DFT results

[HSE06] GaAl3Sb4 (Pmm2), neutral Sb-on-Al antisite (site 2 of 2), 32-atom cell, from the pure elements (remark: doubtful: it includes the strain energy of another functional's geometry): formation energy = 2.1 eV
[HSE06] Ti3Pt2Ga (P4/mmm), neutral V_Pt, 24-atom cell, from the pure elements (remark: doubtful: it includes the strain energy of another functional's geometry): formation energy = 3.5 eV